First-principles data

compound  space group  case  method  remark  result
ordered Hf<sub>0.5</sub>Zr<sub>0.5</sub>O<sub>2</sub>  #7  Zn<sub>Hf</sub>, polar orthorhombic phase, Hf and Zr in alternate (001) planes, charge -2, atom: Zr with 7 O at 1.98 to 2.27 Å, 3.5 Å from the defect  HSE06 ΔSCF on r2SCAN geometries  such values missed their lab check, which had only other elements  Zr 3d binding energy shift with respect to the pristine bulk -0.47 eV
orthorhombic Hf<sub>0.5</sub>Zr<sub>0.5</sub>O<sub>2</sub>(100) film on an amorphous SiO<sub>2</sub> substrate  -  Zr atom (bonded to 7 O at 2.09 to 2.64 Å and 1 H at 2.15 Å; bonded to the added H; 3.6 Å into the orthorhombic Hf0.5Zr0.5O2 from the interface) at interstitial H (charge -1; 4.1 Å into the orthorhombic Hf0.5Zr0.5O2 from the interface) in a stack  HSE06 ΔSCF  atoms' shifts narrowly missed their lab check; one small model of the interface; the alloy is an ordered stand-in  change in the same atom's Zr 3d binding energy on introducing the defect -0.18 eV
monoclinic zirconium dioxide  #14  Ge<sub>Zr</sub>–V<sub>O</sub> center, charge 0, on the O site with 3 Zr at 2.05 to 2.16 Å, atom: Zr with 6 O at 2.02 to 2.17 Å, 2.2 Å from the defect  PBEsol ΔSCF on r2SCAN geometries  such values missed their lab check, which had only other elements  Zr 3d binding energy shift with respect to the pristine bulk 0.21 eV
monoclinic ZrO2(010) between TiN(001) electrodes with 5.5 more O per nm²  -  Zr atom (bonded to 7 O at 2.08 to 2.34 Å; 2.6 Å from the defect's centre; 2.9 Å into the monoclinic ZrO2(010) from the electrode's outer plane) at interstitial H (2.0 Å into the monoclinic ZrO2(010) from the electrode's outer plane) in a stack  r2SCAN ΔSCF  atoms' shifts narrowly missed their lab check; one small model of the interface; without the defect, a final state screened by an electron from the metal, up to 1 eV under the poorly screened one; a final state screened by an electron from the metal, up to 1 eV under the poorly screened one  change in the same atom's Zr 3d binding energy on introducing the defect 0.03 eV
amorphous ZrO<sub>2</sub> film on amorphous Al<sub>2</sub>O<sub>3</sub>  -  Zr atom (bonded to 5 O at 1.97 to 2.29 Å; 2.1 Å from the defect's centre; 0.4 Å into the amorphous ZrO2 from the interface) at an O vacancy (charge 0; 0.3 Å into the amorphous Al2O3 from the interface) in a stack  PBEsol ΔSCF on HSE06 geometries  atoms' shifts narrowly missed their lab check; one small model of the interface  change in the same atom's Zr 3d binding energy on introducing the defect -0.74 eV; Zr 3d core-level shift in the initial-state approximation, with respect to the same atom in the absence of the defect -0.32 eV; final-state contribution to the Zr 3d core-level shift relative to the same atom without the defect -0.42 eV
monoclinic ZrO2(001) on amorphous SiO2  -  Zr atom (bonded to 6 O at 1.91 to 2.22 Å; 1.7 Å into the monoclinic ZrO2 from the interface) in a stack  HSE06 ΔSCF  atoms' shifts narrowly missed their lab check; one small model of the interface  Zr 3d core-electron binding energy (CEBE) minus its mean inside the monoclinic ZrO<sub>2</sub> -0.30 eV
baddeleyite-type hafnia  -  Zr<sub>Hf</sub>–O<sub>i</sub> center, charge +2, atom: Zr with 7 O at 2.05 to 2.41 Å, part of the defect  r2SCAN ΔSCF  such values missed their lab check, which had only other elements; less sure, as charge may have moved towards the hole  ΔE<sub>B</sub>(Zr 3d) relative to Zr_Hf (q = 0) 0.61 eV; final-state contribution to the Zr 3d core-level shift relative to Zr on the Hf site in charge state 0 -0.02 eV
alpha-quartz silicon dioxide  #154  S<sub>O</sub>–Zr<sub>Si</sub> center, charge 0, atom: Zr with 3 O at 1.93 to 1.94 Å and 1 S at 2.40 Å, part of the defect  r2SCAN ΔSCF  such values missed their lab check, which had only other elements  ΔE<sub>B</sub>(Zr 3d) relative to Zr_Si (q = 0) -0.29 eV; initial-state component of the Zr 3d XPS chemical shift, referenced to zirconium substituting for silicon in the 0 charge state 0.09 eV; final-state contribution to the Zr 3d core-level shift relative to Zr on the Si site in charge state 0 -0.38 eV